{"compound": "Zr2NiAl3", "space_group": "R-3m", "method": "anisotropic Eliashberg theory in PBEsol", "anisotropic Eliashberg Tc [K]": 0.4}